First-principles data

## orthorhombic Bi₂La₃Te [Immm]
r2SCAN meta-GGA results
G-modulus: 30 GPa
E: 75 GPa

## tetragonal Zr₄HfC₄ [I4/m]
r2SCAN meta-GGA results
G-modulus: 141 GPa
E: 340 GPa

## orthorhombic AlMoHf [Cmcm]
r2SCAN meta-GGA results
G-modulus: 67 GPa
E: 176 GPa

## GeSiTe3 [C2/m]
r2SCAN+rVV10 results
G-modulus: 13 GPa
E: 32 GPa

## monoclinic RuNiSe₄ [P2₁/c]
DFT (PBEsol) results
G-modulus: 66 GPa
E: 168 GPa

## monoclinic SnHgAg₂Te₂Se₂ [C2]
r2SCAN+rVV10 results
G-modulus: 12 GPa
E: 33 GPa

## Ba5Bi3F [I4/mcm]
r2SCAN+rVV10 results
G-modulus: 18 GPa
E: 45 GPa

## orthorhombic SnNa₂ [Cmcm]
r2SCAN meta-GGA results
G-modulus: 13 GPa
E: 33 GPa

## rhombohedral Cs₃CO₃F [R3̄c]
r2SCAN meta-GGA results
G-modulus: 8 GPa
E: 22 GPa

## trigonal Ta₂Ca₄O₉ [P3̄c1]
r2SCAN meta-GGA results
G-modulus: 57 GPa
E: 148 GPa

## monoclinic Cu₂Ba₂O₃ [C2/m]
r2SCAN meta-GGA results
G-modulus: 18 GPa
E: 48 GPa

## cubic GaCoMnV [F4̄3m]
r2SCAN meta-GGA results
G-modulus: 88 GPa
E: 199 GPa

## monoclinic PbGeTe₂ [Pm]
r2SCAN+rVV10 results
G-modulus: 17 GPa
E: 45 GPa

## rhombohedral SnMg₃Y₄ [R3̄m]
r2SCAN meta-GGA results
G-modulus: 31 GPa
E: 78 GPa

## triclinic Ta₂Te₉ [P1̄]
r2SCAN+rVV10 results
G-modulus: 10 GPa
E: 27 GPa

## orthorhombic Bi₅Th₄Ca [Immm]
r2SCAN meta-GGA results
G-modulus: 31 GPa
E: 81 GPa